{"formula": "NaRuBi2O6", "sg": "P21/c", "case": "(001) surface, 4.0 Å film", "xc": "PBEsol", "remark": "not the ground state", "electron affinity (EA) [eV]": 4.03}
{"formula": "AlB2-type ScB2", "sg": "P6/mmm", "case": "F substituting for B, 1 in 16", "xc": "r²SCAN+SOC", "DOS near EF (about ±0.4 eV) [states/eV per atom]": 0.266}
{"formula": "chalcopyrite InGaSb2", "xc": "PBEsol", "E_form [eV/atom]": -0.09}
{"formula": "YAgSi", "sg": "Pnma", "xc": "PET-MAD-S 1.6 (machine-learned potential)", "E_form [eV/atom]": -0.66}
{"formula": "rhombohedral Ti2Hf3C3N2", "sg": "R3m", "case": "point defect v_C^{×} (site 3 of 3), 40-site supercell, all Δμ = 0 relative to the elemental phases", "xc": "r²SCAN", "formation energy E_f [eV]": 1.87}
{"formula": "monoclinic NbSe4 (niobium selenide)", "sg": "C2/c", "case": "point defect Zr_Nb, on 1 of 6 sublattice sites", "xc": "HSE06", "remark": "doubtful: the cells may differ in a second way, such as a distortion that only some of them made, so their differences needn't come from the stated change", "DOS near EF (about ±0.4 eV) [states/eV per atom]": 0.111}
{"formula": "rhombohedral Sr-Ca-Zn-Ga compound SrCa2Zn2Ga2", "sg": "R-3m", "xc": "HSE12", "computed band gap [eV]": 0.00}
{"formula": "tetragonal Y-Pd-Ga compound Y2PdGa7", "sg": "P-4m2", "case": "point defect v_Ga^{×} (site 5 of 5), 30 atoms/cell", "xc": "PBEsol", "DOS near EF (about ±0.4 eV) [states/eV per atom]": 0.332}
{"formula": "trigonal La3Te2S", "sg": "P-3m1", "xc": "vdW-DF-C09", "DOS near EF (about ±0.4 eV) [states/eV per atom]": 0.648}
{"formula": "orthorhombic CrNiP (chromium nickel phosphide)", "sg": "Pnma", "case": "(0 1 0)-oriented surface, slab thickness = 5.2 Å", "xc": "HSE06", "remark": "not the ground state", "net spin moment [μB per atom]": 1.08}
{"formula": "MoVS4 (molybdenum vanadium sulfide)", "case": "point defect Va_S^{×} (next to 2 Mo and 1 V) in a sheet, 36-site supercell, all Δμ = 0 relative to the elemental phases", "xc": "HSE06", "remark": "doubtful: it includes the strain energy of another functional's geometry", "formation energy E_f [eV]": 2.25}
{"formula": "tetragonal Ta-Nb-W compound TaNbW2", "sg": "P4/mmm", "xc": "r²SCAN+SOC", "DOS near EF (about ±0.2 eV) [states/eV per atom]": 0.717, "average Fermi velocity [10⁵ m/s]": 6.240}
{"formula": "HfFeIrGa", "sg": "F-43m", "xc": "r²SCAN", "volume per atom [Å3/atom]": 14.5}
{"formula": "monoclinic K4NaLiB2P4", "sg": "Cm", "xc": "DD-r²SCANH", "computed band gap [eV]": 3.21}
{"formula": "monoclinic barium tungstate(0 0 1) surface", "sg": "P21/m", "case": "slab thickness = 7.3 Å", "xc": "r²SCAN", "electron affinity (EA) [eV]": 3.59}
{"formula": "tetragonal Hf2ZrC3 (hafnium zirconium carbide)", "sg": "I4/mmm", "xc": "rMS-RPBEl", "remark": "doubtful: it includes the strain energy of another functional's geometry", "E_form [eV/atom]": -0.98}